{"compound": "CoSi2", "space_group": "Fm-3m", "system": "randomly placed Al atoms on Si sites, 12.1 per 100 lattice sites, or 18% of the Si sites", "method": "PBEsol", "minimum Al–Al nearest-neighbor distance [Å]": 2.68, "shortest Al–Co distance [Å]": 2.32, "shortest Al–Si distance [Å]": 2.62, "minimum Co–Co nearest-neighbor distance [Å]": 3.58, "shortest Co–Si distance [Å]": 2.25, "minimum Si–Si nearest-neighbor distance [Å]": 2.57}